Computed values

formula  symmetry  system  theory  remark  electron band mass [m_0]
Ge₂STe  Pmc2₁, No. 26  2D form, 2 layers thick  SG4  doubtful: the result may have an error that comes from the set-up or the analysis  0.51
BSe  R3m  sheet, 4 layers  PBEsol+D3(BJ)  -  0.30
CsRbTe3  Cmc21  -  HSE06  -  0.40
LuInI6  C2  sheet, 1 layer  rev-vdW-DF2  doubtful  0.59
aluminum selenide (Al₂Se₃)  Cmc2₁, No. 36  -  optB88-vdW  -  0.20
IrGeSe  P2₁, No. 4  -  PBEsol  -  1.12
Ga2Al2BP5  Cm  -  PBEsol  -  0.41
Tl2HSBr  P21/m  -  PBEsol  -  0.28
CdZn4Se4Te  R3m  -  r2SCAN  doubtful: the gap is so narrow that the bands may be inverted  0.09
TeSe2  C2/m  sheet, 2 layers  HSE06+D3  -  0.25
NaAlSe2  C2/m  -  HISS  -  0.30
Zn₅Cd₃S₂Se₄Te₂  Cm, No. 8  -  LDA  doubtful: the gap is so narrow that the bands may be inverted  0.06
HfTiSnS6  R3  -  HSE06+D3(BJ)  -  0.75
copper aluminum gallium telluride (Cu₄AlGa₃Te₈)  C2, No. 5  -  PBEsol  -  0.05
Cd₃Zn₂Te₃Se₂  Cm, No. 8  -  HISS  -  0.12
gallium tin iodide (Ga₂SnI₆)  R3, No. 146  2D form, 1L  LDA  -  0.51
NaIrS2  P-3m1  -  r2SCAN  -  0.41
Sb4S3Se3  Pmc21  sheet, 2 layers  r²SCAN+D3(BJ)  -  0.23
gold gallium selenide (AuGaSe₂)  P4₂/m, No. 84  -  r2SCAN  -  0.76
rubidium silver arsenide (Rb₃Ag₃As₂)  R-3m, No. 166  -  OFR2  -  0.31
AgHgPS₄  I-4, No. 82  -  r2SCAN  -  0.27
NaAg₂AsO₄  I-42m, No. 121  -  HISS  -  0.40
Re₂SeTe₃  P-1, No. 2  2D form, 1L  BEEF-vdW  -  1.43
In₆TeS₂Se₃  Cm, No. 8  -  r²SCAN+D3(BJ)  -  0.14